Computed values

reaction Ru(chd)(CO)3* → Ru(chd)(CO)2* + CO* on Ru(10-11), chd: 1,3-cyclohexadiene by harmonic transition-state theory on rev-vdW-DF2 (remark: this method missed its lab check on barriers; no saddle, as the path falls straight to the products) -> log10 of the forward rate constant in s⁻¹ (200 °C) 10.9, log10 of the forward rate constant in s⁻¹ (300 °C) 11.3, log10 of the forward rate constant in s⁻¹ (400 °C) 11.5, log10 of the backward rate constant in s⁻¹ (300 °C, per site at unit coverages) 6.5, log10 of the reaction probability per collision from the gas (300 °C) 0.0